Computed values

At the HSE06 level, CuAl2O4 (space group Fd-3m) (remark: doubtful: the run may have ended in a false, metastable or unconverged electronic or spin state) shows a largest local magnetic moment (spin contribution) of 0.652 μ_B.
At the TASK level, Na2ScTiO4 (space group P2/m) (+0.8% biaxial strain in the (001) plane) shows a largest local magnetic moment (spin contribution) of 0.910 μ_B.
According to LDA, C30H15IN9 (space group P1) has a largest local magnetic moment (spin contribution) of 0.000 μ_B.
According to MS-PBEl, rutile VO2 (spins up-down-up-down) (remark: doubtful) has a largest local magnetic moment (spin contribution) of 0.762 μ_B and a ΔE vs. the state converged from a ferromagnetic initial guess of 162.1 meV per V atom.
At the r²SCAN level, In2VF6 (space group C2/m) (spins alternating (010) planes) shows a largest local magnetic moment (spin contribution) of 1.096 μ_B.
According to r²SCAN50, MoSbF6 (space group R-3) has a largest local magnetic moment (spin contribution) of 2.667 μ_B and a median photon energy of the optical transitions of 14.35 eV.
At the rev-vdW-DF2 level, CuF3 (space group C2/m) (+1.5% shear strain between [010] and [001]) shows a largest local magnetic moment (spin contribution) of 1.029 μ_B, a median photon energy of the optical transitions of 2.711 eV, an E_strain of 0.078 meV per atom and a shear stress of 0.137 GPa.
According to mBEEF, Rb4OsO4 (space group C2/m) has a largest local magnetic moment (spin contribution) of 1.314 μ_B.
According to HSE06, Ta2MnS2Se4 (space group P3m1) (spins ferromagnetic) has a largest local magnetic moment (spin contribution) of 3.776 μ_B.
At the MVS level, BaCaRuAlO6 (space group F-43m) (remark: not the ground state) shows a largest local magnetic moment (spin contribution) of 2.006 μ_B.
At the MS2 level, CsReF6 (space group R-3m) shows a largest local magnetic moment (spin contribution) of 1.572 μ_B.
Experimentally, CrCl2 (distorted rutile, Pnnm) has an ordered moment of 3.86 μB (for Cr). At the LDA level, CrCl2 (space group P2_1) shows a largest local magnetic moment (spin contribution) of 3.992 μ_B.